Q: What does HSE06 on r2SCAN geometries give for an O atom (bonded to 1 Ga and 3 Zn; 3.24 Å from the defect) at an O vacancy with one H 2.5 Å away (charge -1; as H on metal; the missing O was bonded to 1 Ga and 2 Zn; the metals nearest to the vacant site are Zn at 1.3 Å, Ga at 1.7 Å, Ga at 2.8 Å, Zn at 2.9 Å and Zn at 3.4 Å) in amorphous indium gallium zinc oxide with an atomic ratio of In:Ga:Zn = 1:3:6 (remark: such values missed their lab check; a learned potential made the glass; metals trap two of the electrons, and in HSE06 such forms are almost never as stable as charge +1)?
A: The ¹⁷O quadrupole coupling C_Q (eQV_zz/h) is 4.58 MHz.